Calculated properties

Q: What does DD-r2SCANH give for MgZnI2 (space group P63/mmc) (on the lattice of MgHgI2)?
A: The calculated band gap is 3.61 eV.

Q: What does LDA give for AgCuZnSnTe4 (space group I-4)?
A: The volume is 29.1 Å³/atom.

Task: estimate the HSE12 result for RhPd (space group P-6m2).
Answer: calculated band gap 0.00 eV

Task: estimate the HSE06 result for Ca2Sc2O5 (space group P4/mmm).
Answer: calculated band gap 3.83 eV